When the reaction NH2CH2CH2NH2* → NH2CH2CH2NH* + H* on Al/Ni-terminated NiAl(110) is calculated with r²SCAN+rVV10//rev-vdW-DF2 (remark: not checked against measurements), the reaction energy for separately adsorbed reactants and products is -0.20 eV.